Simulation summary

- trigonal Hg2Mn2SeTe3 (space group P3m1), in the unit cell of Hg2Zn2SeTe3: HSE net spin moment 1.25 μB per atom